Computed values

GGA-PBE run on rock-salt NbC [Fm-3m], (001) surface, 11.2 Å film finished: surface energy = 1.45 J/m²; vs measured: NbC (Fm-3m): mean surface energy 2.35 J/m²
DFT-LDA run on Sn2HfTeSe5, free-standing 2D crystal (remark: doubtful) finished: work function = 5.73 eV